Simulation summary

crystal & system & method & remark & result \\
\hline
adsorbate-free Ru(0001) & band of the bend of CH bonded to two C and Ru (mixed with the C-C stretch of CH bonded to two C and Ru; the highest in wavenumber of 7 such; 2 modes per cell) at the reacting site after the step RuCp2 → Ru(C5H5)* + C5H5*, 1.0 nm² cell & PBEsol & not checked against measurements; the product may have lower forms & infrared intensity (per cell, field normal to the surface) 0.0 km/mol \\
(0001) surface of β-Si$_3$N$_4$ bearing 6.0 NH$_2$ and 6.0 NH per square nanometer & band of the bend of NH bonded to two Si (mixed with the rock of NH2 bonded to Si; the lower in wavenumber of 2 such; one mode per cell) at the reacting site before the step N-MoF5* + N2H4 → N-MoF4(NHNH2)* + HF (earlier: MoF6 binds at N-H and loses F as HF; one surface proton had also moved), 1.5 nm² cell & rev-vdW-DF2 & not checked against measurements & infrared intensity (per cell, field normal to the surface) 0.1 km/mol \\
a-HfO$_2$ (6.7 OH/nm²) & band of the O-H stretch of hydrogen-bonded OH bonded to two Hf (one mode per cell) at the reacting site before the step O-H* + HfCl4 → O-HfCl3* + HCl, 1.2 nm² cell & rev-vdW-DF2 & not checked against measurements; one small patch, and a learned potential made the glass & infrared intensity (per cell, field normal to the surface) 8.6 km/mol \\
a-SiO$_2$ (4.1 OH/nm²) & band of the O-H stretch of hydrogen-bonded OH bonded to Si (mixed with the O-H stretch of weakly hydrogen-bonded OH bonded to Si; the higher in wavenumber of 2 such; one mode per cell) at the reacting site before the step O-H* + O-Si(nPr)Cl2* → (O)2Si(nPr)Cl* + HCl (earlier: Si(nPr)Cl3 binds at O-H and loses Cl as HCl), 1.5 nm² cell & PBEsol & not checked against measurements; one small patch, and a learned potential made the glass; rough, from few k-points & infrared intensity (per cell, summed over both in-plane directions) 420 km/mol \\
otherwise H-covered Si(110) & band of the symmetric Ge-H stretch of GeH3 bonded to Ge (2 modes per cell) at the reacting site after the step Ge2H6(g) → GeH3* + GeH3* (at two bonded surface atoms (bare Ge and bare Ge)), 1.3 nm² cell & PBEsol & not checked against measurements; the product may have lower forms; rough, from few k-points & infrared intensity (per cell, summed over both in-plane directions) 22 km/mol \\
a-InGaZnO$_4$ (6.9 OH/nm²) & band of the O-H stretch of weakly hydrogen-bonded OH bonded to Ga (one mode per cell) at the reacting site after the step O-ZrCl3* + H2O → O-ZrCl2(OH)* + HCl (earlier: ZrCl4 binds at O-H and loses Cl as HCl), 1.2 nm² cell & PBEsol & not checked against measurements; one small patch, and a learned potential made the glass; other bonds also changed, which the equation doesn't show; the product may have lower forms; rough, from few k-points & infrared intensity (per cell, summed over both in-plane directions) 540 km/mol \\